[transition-state theory on rev-vdW-DF2//r2SCAN+rVV10] amorphous Si₃N₄ with surface densities of 4.3 NH₂ and 4.3 NH per nm², reaction [CHO2]* + MoCl5 → Cl* + [CHO2]MoCl4 at a full inhibitor layer of HCOOH (bound by HCOOH + NH2* → CHO2* + NH3; 4.3 per nm²), less one molecule per cell,, cell footprint 1.16 nm², gas pressure set to 10 Pa (remark: not checked against measurements; an unconfirmed saddle; its edge-sharing tetrahedra may be unusually reactive; one patch of a glass that a learned potential made; the separated products may be too high; the slab has a lower form; with estimated vibrations): log10 of the net rate per site in s⁻¹, ignoring competing reactions (250 °C) = -5.8, log10 of the net rate per site in s⁻¹, ignoring competing reactions (400 °C) = -4.6, log10 of the net rate per site in s⁻¹, ignoring competing reactions (550 °C) = -3.9
[transition-state theory on HSE06-D3(BJ)//r2SCAN+rVV10] amorphous SiO2 with 4.1 OH per nm², reaction WF6 → WF5* + F* at a full inhibitor layer of acetic acid (bound by AcOH + OH* → C2H3O2* + H2O; 3.4 per nm²), 1.45 nm² cell, gas at 10 Pa (remark: not checked against measurements; one patch of a glass that a learned potential made; other bonds change too; the product can fall back, so it assumes a further step that takes 1 s; the slab has a lower form; with estimated vibrations): log10 of the net rate per site in s⁻¹, ignoring competing reactions (250 °C) = -12.6, log10 of the net rate per site in s⁻¹, ignoring competing reactions (400 °C) = -12.9, log10 of the net rate per site in s⁻¹, ignoring competing reactions (550 °C) = -13.2
[transition-state theory on ωB97M-V//r2SCAN+rVV10] amorphous Al₂O₃ (7.2 OH/nm²) after the reaction O-H* + Ru(PhEt)(Et-chd) → O-Ru(PhEt)(Et-chd·H)*, reaction Ru(PhEt)(Et-chd·H)* + H2 → RuH(PhEt)(Et-chd·H)* + H* (with that H on an atom that held the fragment), cell footprint 1.11 nm², gas pressure set to 10 Pa (remark: not checked against measurements; a by-product's leaving isn't counted; a lower path may exist; a product has no bond to the surface, and might desorb; one patch of a glass that a learned potential made; other bonds change too; the adsorbed and transition states count from slightly different forms of the surface; the product can fall back, so it assumes a further step that takes 1 s; the reference surface relaxed to a lower form; the slab has a lower form; the surface rearranged as it relaxed; with estimated vibrations): log10 of the net rate per site in s⁻¹, ignoring competing reactions (150 °C) = -5.5, log10 of the net rate per site in s⁻¹, ignoring competing reactions (250 °C) = -3.7, log10 of the net rate per site in s⁻¹, ignoring competing reactions (350 °C) = -2.5, log10 of the net rate per site in s⁻¹, ignoring competing reactions (450 °C) = -2.6
[transition-state theory on optB88-vdW//r2SCAN+rVV10] clean (0001) facet of Ru, reaction HfCp(NMe2)3 → Hf(C5H5)(NMe2)2* + NMe2* (HfCp(NMe2)3 = (cyclopentadienyl)tris(dimethylamido)hafnium) at a full inhibitor layer of trimethoxy(propyl)silane (bound by Si(nPr)(OMe)3 → SiC6H15O3* + ½ H2; 1.9 per nm²), cell footprint 1.57 nm², gas pressure set to 10 Pa (remark: not checked against measurements; a product has no bond to the surface, and might desorb; the inhibitors move aside, over an unknown barrier; the product can fall back, so it assumes a further step that takes 1 s; with estimated vibrations): log10 of the net rate per site in s⁻¹, ignoring competing reactions (150 °C) = -32.9, log10 of the net rate per site in s⁻¹, ignoring competing reactions (250 °C) = -30.5, log10 of the net rate per site in s⁻¹, ignoring competing reactions (350 °C) = -28.9
[transition-state theory on rev-vdW-DF2//r2SCAN+rVV10] clean (110) facet of W, reaction HfCp(NMe2)3 → Hf(C5H5)(NMe2)2* + NMe2* (HfCp(NMe2)3 = (cyclopentadienyl)tris(dimethylamido)hafnium) at a full inhibitor layer of (dimethylamino)trimethylsilane (bound by SiMe3(NMe2) → SiC5H14N* + ½ H2; 2.0 per nm²), cell footprint 1.48 nm², gas pressure set to 10 Pa (remark: not checked against measurements; from a constrained structure, not a true saddle; the final products' energy is unknown; the inhibitors move aside, over an unknown barrier; with estimated vibrations): log10 of the net rate per site in s⁻¹, ignoring competing reactions (150 °C) = -35.1, log10 of the net rate per site in s⁻¹, ignoring competing reactions (250 °C) = -29.8, log10 of the net rate per site in s⁻¹, ignoring competing reactions (350 °C) = -26.1
[transition-state theory on rev-vdW-DF2//r2SCAN+rVV10] Cu(100), with half a layer of Cl in fourfold hollows (c(2×2)), reaction H2 → H* + H* (on the surface's metal atoms), cell footprint 1.01 nm², gas pressure set to 10 Pa (remark: r2SCAN+rVV10 missed its lab check on barriers; assumes that the H is carried off; with estimated vibrations): log10 of the net rate per site in s⁻¹, ignoring competing reactions (150 °C) = -16.4, log10 of the net rate per site in s⁻¹, ignoring competing reactions (250 °C) = -12.8, log10 of the net rate per site in s⁻¹, ignoring competing reactions (350 °C) = -10.3, log10 of the net rate per site in s⁻¹, ignoring competing reactions (450 °C) = -8.5
[transition-state theory on rev-vdW-DF2//r2SCAN+rVV10] bare (100) face of TiN, reaction APTES → C9H22NO3Si* + H* (by N-H scission, with the H going to the surface's N; APTES = (3-aminopropyl)triethoxysilane), cell footprint 1.16 nm², gas pressure set to 10 Pa (remark: this method missed its lab check on sticking probabilities; crowded by its periodic images; the product can fall back, so it assumes a further step that takes 1 s; the product is barely a minimum; with estimated vibrations): log10 of the net rate per site in s⁻¹, ignoring competing reactions (150 °C) = -14.1, log10 of the net rate per site in s⁻¹, ignoring competing reactions (250 °C) = -10.9, log10 of the net rate per site in s⁻¹, ignoring competing reactions (350 °C) = -8.8, log10 of the net rate per site in s⁻¹, ignoring competing reactions (450 °C) = -8.8
[transition-state theory on HSE06-D3(BJ)//r2SCAN+rVV10] OH-terminated amorphous HfO₂ (6.7 OH nm⁻²), reaction O-H* + HfCp(NMe2)3 → O-Hf(C5H5)(NMe2)2* + HNMe2 (HfCp(NMe2)3 = (cyclopentadienyl)tris(dimethylamido)hafnium) at a full inhibitor layer of ethanethiol (bound by EtSH + OH* → C2H5S* + H2O; 3.3 per nm²), less one molecule per cell,, cell footprint 1.19 nm², gas pressure set to 10 Pa (remark: not checked against measurements; a lower path may exist; a spectator ligand has slipped on or left its metal; one patch of a glass that a learned potential made; with estimated vibrations): log10 of the net rate per site in s⁻¹, ignoring competing reactions (150 °C) = -8.6, log10 of the net rate per site in s⁻¹, ignoring competing reactions (250 °C) = -7.4, log10 of the net rate per site in s⁻¹, ignoring competing reactions (350 °C) = -7.3